Simulation summary

At the HSEsol level, the LaGa$_{3}$Al(100) surface in I4mm, tetragonal (11.2 Å thick layer) (remark: doubtful: it includes the strain energy of another functional's geometry) shows a surface energy of 0.76 J/m^2. At the PBEsol level, the BaAg$_{5}$Zn$_{2}$(010) surface in Immm, orthorhombic (3.8 Å thick layer) shows a surface energy of 0.94 J/m^2. According to HSE06, a film, in (100) orientation, of CaPdAgSi$_{2}$ (about 10 Å thick, with gold in place of the outermost silver) has a calculated band gap E$_{g}$ of 0.00 eV. According to TASK, Ga$_{3}$Al$_{2}$InSb$_{3}$As$_{3}$ in P1, triclinic has an absorption edge at α = 10 μm⁻¹ of 2.415 eV, a reflectivity at 589 nm of 31.46 %, a real part of the complex refractive index at 589 nm of 3.532, an extinction coefficient at 589 nm of 0.270, a real part of the complex refractive index at 193 nm of 1.475 and an extinction coefficient at 193 nm of 2.621.